{"compound": "monoclinic La2CrO6", "space_group": "C2/c, no. 15", "method": "PBE", "calculated density [g/cc]": 5.40, "E_hull (compound itself excluded from the hull) [meV/atom]": -59, "cohesive energy per atom [eV/atom]": 6.31}
{"compound": "rhombohedral RhTe6Br3", "space_group": "R-3c, no. 167", "method": "r2SCAN+D4", "calculated density [g/cc]": 5.88, "E_hull (compound itself excluded from the hull) [meV/atom]": -43}